When ErOsSi (erbium osmium silicide) in Pnma, orthorhombic (pair: Os Si) is calculated with PET-OMat scaled to r2SCAN, in a cluster expansion on structures that the potential relaxed and DFT didn't, the share of antisites at 1000 K by a learned potential's cluster expansion, scaled to DFT is 0.0 % and the ordering energy by a learned potential's cluster expansion, scaled to DFT is 245 meV per atom.